BiSbTe3 [Cm], at 2 GPa by PBE+D3(BJ) => longest distance from Sb to its first shell of neighbours 3.236 Å, change in volume -5.212 %
Ti2ScKO6 [Pmm2] by HSE06 hybrid DFT => theoretical band gap 4.6 eV
ordered Sn0.2Si0.8C [R3m], -0.8% uniaxial strain along [0001] by MACE-MPA-0 (machine-learned potential) => energy relative to the unstrained cell 0.958 meV/atom, uniaxial stress, positive in tension -3.325 GPa
Al2TeSe, sheet by r2SCAN meta-GGA => hole mass (harmonic mean over directions) 0.253 m_e, mean in-plane Young's modulus of the sheet 68.16 N/m
Cd2HgSeTe2 [I-4m2] by DFT (PBE) => bulk modulus 38 GPa
Sb2Se2Te [R3m], +3% biaxial strain in the (0001) plane, other dimensions held by PET-MAD-S 1.6+D3(BJ) (machine-learned potential) => energy relative to the unstrained cell 14.76 meV/atom, mean in-plane stress, positive in tension 2.601 GPa
Pt3VS8 [P2/m], on the lattice of VPt3Se8 by DFT (PBE) => net magnetic moment 0.1 μB per atom
PtCo2Fe [P2/m] by revPBE => net magnetic moment 1.6 μB per atom
Sn2BiLiO6 [R3], at 8 GPa by SCAN => hole mass (harmonic mean over directions) 1.583 m_e
ReFeS4 [P2/m] by DFT (PBEsol) => density 7.133 g/cm³, mean distance to the nearest neighbour 2.237 Å, lattice constant a 4.717 Å, lattice constant b 3.269 Å, lattice constant c 5.592 Å, β of the conventional cell 90.88 °
V3Bi3N8 [Pm], -1.2% uniaxial strain along [100] by SevenNet-0 (machine-learned potential) => energy relative to the unstrained cell 0.205 meV/atom, uniaxial stress, positive in tension -0.331 GPa
Ni3CoSi8 [C2/m], +1% uniaxial strain along [010] by DFT (PBEsol) => lattice constant a 12.55 Å, lattice constant b 3.830 Å, lattice constant c 6.520 Å, density 4.953 g/cm³, mean distance to the nearest neighbour 2.302 Å, shortest distance from Si to its first shell of neighbours 2.288 Å
CuAgLa2Sb4 [P-4m2] by DFT (PBE) => volume 26 Å³ per atom
Al4ZnNiMn2 [Pmmm], -4.5% biaxial strain in the (001) plane by DFT (PBE) => volume 13 Å³ per atom
AlInMgO4 [R3m], +1.6% biaxial strain in the (0001) plane by DFT (PBEsol) => theoretical band gap 2.5 eV
InI, sheet, -1.6% biaxial strain in its plane by DFT (PBEsol) => mean distance to the nearest neighbour 3.182 Å, height between the outermost atoms 3.605 Å, shortest distance from In to its first shell of neighbours 3.182 Å, longest distance from In to its first shell of neighbours 3.344 Å
Ga4Al3P7 [R3m], +2% biaxial strain in the (0001) plane, other dimensions held by DFT (PBE) => mean distance to the nearest neighbour 2.400 Å, shortest distance from Ga to its first shell of neighbours 2.399 Å, longest distance from Ga to its first shell of neighbours 2.424 Å
ordered Mg0.375Hg0.375Zn0.25S [C2/m] by DFT (PBE) => volume 21 Å³ per atom
SnHfSi2O8 [Pmmm] by RPBE => mean electron effective mass 0.28 electron masses
MoSe2, isolated sheet, -0.5% uniaxial strain along a shortest lattice vector by DFT (PBE) => electron affinity 3.9 eV
ZnHgCdS3 [Imm2] by Stillinger-Weber (force field) (remark: without LO-TO splitting) => highest zone-center phonon frequency 442 cm⁻¹
Ga3NAsSb [P3m1] by DFT (PBEsol) => density of states within about 0.4 eV of the Fermi level 0.136 states/eV per atom
Mn6O7F5 [Cm] by PBE+U => net magnetic moment 1.3 μB per atom
ordered In0.25Al0.75P0.5As0.5 [P3m1] by r²SCAN+D3(BJ) => hole mass (harmonic mean over directions) 0.300 m_e
Hg6PbTe7 [R3m] by PBE+D3 => volume 38 Å³ per atom
wurtzite SiGe [P63mc], +1.2% biaxial strain in the (11-20) plane by DFT (PBEsol) => lowest optical phonon at the zone centre (negative if imaginary) 68.36 cm⁻¹
cubic perovskite MgAgF3 [Pm-3m] by r2SCAN meta-GGA => density 5.289 g/cm³, mean distance to the nearest neighbour 2.112 Å, lattice constant a 3.902 Å, mean distance from the Ag site to its 12 nearest neighbours 2.759 Å [experiment: a = 3.918 Å (cubic perovskite)]
KNiSiO4 [P63] by r2SCAN meta-GGA => largest spin moment on one atom 2.000 μB
Sc8P3I3 [C2/m] by r2SCAN meta-GGA => formation energy -1.0 eV per atom
Nb2TaVO8 [Cmm2] by r2SCAN meta-GGA (remark: not the ground state; doubtful) => volume 12 Å³ per atom
Hf2ZrSr3O9 [P4/mmm] by DFT (PBE) => theoretical band gap 3.6 eV
α-Bi2O3 by r2SCAN meta-GGA (remark: doubtful) => mean electron effective mass 1.03 electron masses